Calculated properties

Task: estimate the mBEEF result for MoTa₇ (P4/mmm, #123).
Answer: calculated band gap 0.00 eV

Q: What does LAK give for HgPt₂Sc (P4/mmm, #123)?
A: The calculated band gap is 0.00 eV.

Q: What does rVV10 give for C10H8N2S (P-1) (remark: doubtful)?
A: The hole mass (harmonic mean over directions) is 3.283 m_e.

Task: estimate the HSE06 hybrid DFT result for InAuSe₂ (R3̄m, #166).
Answer: calculated band gap 0.00 eV

Q: What does RS-DDH give for double perovskite WCa₃O₆ (pressurized to 3 GPa)?
A: The calculated smallest direct gap is 5.546 eV.

Task: estimate the MACE-MPA-0 (machine-learned potential) result for TaHfK₂O₆ (P4/mmm, #123).
Answer: shear modulus (Hill average) 81.88 GPa, Young's modulus (Hill average) 207.5 GPa, elastic constant C11 250.5 GPa, elastic constant C12 120.5 GPa, elastic constant C13 73.77 GPa and elastic constant C33 300.7 GPa

Q: What does HSE06+D3 give for N (R3̄c, #167) (pressurized to 1 GPa) (remark: doubtful: the pseudopotential, basis or grid may have caused an error)?
A: The volume is 18.0 Å³/atom.

Q: What does PET-OMat-S (machine-learned potential) give for SnNi₄ (R3̄m, #166)?
A: The bulk modulus is 141 GPa.

Q: What does HSE06 hybrid DFT give for YScCS (P63mc) (remark: without LO-TO splitting)?
A: The highest zone-center phonon frequency is 599 cm-1.

Task: estimate the r2SCAN+D3(BJ) result for NbP6O12 (R-3) (+2.4% biaxial strain in the (0001) plane).
Answer: calculated band gap 0.00 eV

Task: estimate the PET-OMAD-S+D3(BJ) (machine-learned potential) result for Cs5AuCl4 (C2/m) (remark: without LO-TO splitting).
Answer: highest zone-center phonon frequency 134 cm-1

Q: What does HSE06 hybrid DFT give for CuAlF₆ (R3̄, #148)?
A: The calculated band gap is 3.64 eV.